LaScO3 (P3m1); AM05; directionally averaged hole effective mass (harmonic mean) 1.944 m₀
SbB3O6 (C2); LAK; directionally averaged hole effective mass (harmonic mean) 2.469 m₀
Hf2S3Se (P3m1); PBE+D3(BJ); directionally averaged hole effective mass (harmonic mean) 0.298 m₀
Zr2SnPtS8 (C2/m); DFT-PBE (remark: doubtful); directionally averaged hole effective mass (harmonic mean) 0.726 m₀